Calculated properties

B2 IrAl in Pm-3m, (001) in-plane biaxial strain of -1.5%, no out-of-plane cell relaxation
functional: GGA-PBEsol
theoretical energy band gap: 0.00 eV

α-BeSO<sub>4</sub>, -2% (001) biaxial strain
functional: HSE06@PBE
theoretical energy band gap: 9.09 eV